Calculated properties

The (130) surface of Mg2SnO4 (space group Cmc21) was studied in r²SCAN, where its surface formation energy equals 1.18 J m⁻².